Calculated properties

* CaY2Te3Se [No. 6]: PBEsol mean nearest-neighbour (NN) distance of tellurium for a coordination number of 4 3.056 Å, mean nearest-neighbour (NN) distance of selenium for a coordination number of 4 2.907 Å
* TiSn3S4TeSe3 [No. 8]: r2SCAN mean nearest-neighbour (NN) distance of tellurium for a coordination number of 4 3.030 Å, mean nearest-neighbour (NN) distance of selenium for a coordination number of 4 2.899 Å